DFT results

[r2SCAN+D3(BJ)] Cd6ZrO8 (Fm-3m, no. 225): lowest q = 0 optical phonon frequency ν_opt (minus sign if imaginary) = 56.85 cm⁻¹, birefringence Δn (ne − no) = 0.000
[HSE12s] Cd5ZnSSe5 (R3): lowest q = 0 optical phonon frequency ν_opt (minus sign if imaginary) = 40.63 cm⁻¹
[N12] CrNi2Ag (P4/mmm, no. 123), at 10 GPa: lowest q = 0 optical phonon frequency ν_opt (minus sign if imaginary) = 111.1 cm⁻¹
[r2SCAN] ordered InAs0.25Sb0.75 (Pmm2, no. 25), (001) in-plane biaxial strain of +2% (remark: doubtful: differences from other cells or methods may come from unequal k-meshes, smearings or other settings): lowest q = 0 optical phonon frequency ν_opt (minus sign if imaginary) = 41.52 cm⁻¹